First-principles data

Q: What does a mean-field microkinetic model on optB88-vdW//rev-vdW-DF2 (worse than guessing on published processes) give for thermal ALD of Ru on Ru(0001) from Ru(C6H6)(chd), then CH3CH2OH (doses: 10 Pa for 2 s then 100 Pa for 10 s, with 5 s purges, chd: 1,3-cyclohexadiene) (remark: this model missed its lab check; the model has no sink for the precursor's carbon, so any that stays limits growth; no growth of Ru, with solid C favoured; that may be false, as this functional puts deposition too far uphill; not yet steady)?
A: The net Ru GPC at 100 °C is 0.00 atoms/nm².